First-principles data

crystal, case, theory, remark, result
amorphous GeSe2, "reaction Ge-Se + H2 → Ge-H + H-Se of one molecule with one Ge-Se bond, at one 2.38 Å bond picked as typical, with the attacked Ge bonded to 4 Se, and the leaving Se to 2 Ge at an angle of 80° to the bond", transition-state theory on r²SCAN+rVV10, not checked against measurements; a learned potential made the glass; other bonds change too; no tunnelling or back reaction, "log₁₀(k0/s⁻¹) at 25 °C, with the zero-point term absorbed into the prefactor k0 9.2; log₁₀(k0/s⁻¹) at 400 °C, with the zero-point term absorbed into the prefactor k0 9.1; log₁₀(k0/s⁻¹) at 900 °C, with the zero-point term absorbed into the prefactor k0 9.0"
amorphous InGaZnO4 cooled from the melt at 3 K/ps, "O atom (neighbours Ga at 1.85 Å (which has 4 O), Ga at 1.90 Å (3 O), In at 2.16 Å (5 O); 2.93 Å from the defect) at an O vacancy (charge 0; the missing O was bonded to 1 In, 1 Ga and 1 Zn; nearest metals Ga at 1.6 Å, Zn at 1.6 Å, In at 1.9 Å, Ga at 3.5 Å and Ga at 3.6 Å), broadening = 1 eV, energy calibrated to expt. ZnO peak", r²SCAN with half a core hole, not checked against measurements; a learned potential made the glass, "σ_peak (O K-edge absorption, 1st of 3 peaks) 1.12 Mb; oxygen K-edge photoabsorption cross section at peak 2 of 3 0.99 Mb; O K-edge XAS peak height (absolute cross section, 3rd of 3 peaks) 0.68 Mb"
NiF2 surface with (110) orientation, "ligand transfer F* + AlCl(CH3)2 → Cl* + AlF(CH3)2, which hands Cl to a top Ni atom (originally bonded to 5 F), lateral cell area of 1.20 nm²", r²SCAN+rVV10, not checked against measurements, energy of the deepest minimum found relative to the separated reactants -2.90 eV
"α-AlF3(01-12), five-coordinated site", "ligand transfer F* + Si(CH3)3(NMe2) → NMe2* + SiF(CH3)3, which hands NMe2 to a top Al atom (originally bonded to 5 F), lateral cell area of 1.92 nm²", r²SCAN+rVV10, this method missed its lab check on barriers, energy barrier from the adsorbed state 1.46 eV; transition-state energy relative to the separated reactants -0.10 eV; reverse barrier from the adsorbed products 0.54 eV
a-SiO2 with 4.1 surface OH sites per nm², "band of the scissor of CH2 bonded to two C (2 modes per cell) at the reacting site after the step O-H* + SiMe3(NC4H8) → O-SiMe2(NC4H8)* + CH4, lateral cell size 1.5 nm²", r²SCAN+rVV10, "such values missed their lab check in r2SCAN+rVV10; one small patch, and a learned potential made the glass; the product may have lower forms", harmonic wavenumber of the lowest mode in the band 1476 cm-1; harmonic frequency ω of the band's highest-frequency mode 1482 cm-1
CuCl(110), "ligand transfer Cl* + SiI(CH3)3 → I* + SiCl(CH3)3, which hands I to a top Cu atom (originally bonded to 3 Cl), 1.60 nm² cell", r²SCAN+rVV10, "the whole slab distorted, so it may not be the real surface", length of the newly formed I-Cu bond in the product 2.55 Å
alpha-Al2O3, "Al-site Ca, charge +1, spin 1, about C1 symmetry, nucleus: O with 3 Al at 1.86 to 1.95 Å, 1 O at 2.14 Å and 1 Ca at 2.16 Å, 2.14 Å from the atom with the most spin", PBEsol on HSE06 geometries, -, isotropic part of the ¹⁷O hyperfine tensor -20.8 MHz; ¹⁷O dipolar hyperfine coupling T (A∥ = a_iso + 2T) -29.4 MHz; nuclear quadrupole coupling constant of ¹⁷O -4.83 MHz; Voronoi atomic spin population ρ 0.364 electrons
"wurtzite AlN alloyed with Y at 25% of cation sites, where Y-containing and Y-free basal cation planes alternate", "unstressed, Al36Y12N48 simulation cell, polarization switching of 48 f.u. along the lowest unconstrained path identified", DFT-r2SCAN, not checked against measurements, "transition-state energy for polarization switching, relative to the initial polar state 58.7 meV per formula unit"